Task: estimate the r2SCAN meta-GGA result for TiAl4 [I4/m].
Answer: K_0 105 GPa

Task: estimate the MACE-MPA-0 (machine-learned potential) result for Zn7Se6Te [R3m].
Answer: K_0 54 GPa

Task: estimate the EAM (force field) result for TaWCo4 [P-3m1].
Answer: K_0 207 GPa

Task: estimate the HISS result for Ba4Co [Pm-3m].
Answer: K_0 14 GPa

Task: estimate the Stillinger-Weber (force field) result for ordered Hg0.25Zn0.75S0.25Te0.75 [R3m].
Answer: K_0 63 GPa

Q: What does DFT (PBEsol) give for ordered Cs0.5Rb0.5CdBi [P4mm] (at the lattice parameters of CsRbMg2Bi2)?
A: The K_0 is 18 GPa.

Q: What does MACE-MPA-0 (machine-learned potential) give for MoNi9Sb2 [P4/mmm]?
A: The K_0 is 169 GPa.

Q: What does DFT (PBEsol) give for MoPtTi [Cmmm]?
A: The K_0 is 230 GPa.

Task: estimate the PET-OMat-S (machine-learned potential) result for MgHg4S2Se3 [R3m].
Answer: K_0 44 GPa

Task: estimate the PET-OMat-S (machine-learned potential) result for Zr2NbB6 [R-3m].
Answer: K_0 247 GPa

Q: What does DFT (PBEsol) give for Mn2IrRu2PtAl2 [P-4m2]?
A: The K_0 is 236 GPa.

Q: What does PET-MAD-S 1.6 (machine-learned potential) give for Mg2CuGaSe4 [Aem2]?
A: The K_0 is 54 GPa.